Simulation summary

[GGA-PBEsol] monoclinic Pb5Sn3Se8 [P2/m, no. 10], neutral Se antisite on the Pb site (site 3 of 3), supercell of 32 atoms: mean outward shift of the defect site's first shell of neighbours = -0.016 Å, largest shift of a host atom = 0.186 Å
[SCAN] orthorhombic Si3Ge2Sn(100) slab [Imm2, no. 44], slab thickness 8.1 Å, H-passivated: calculated smallest direct gap = 1.083 eV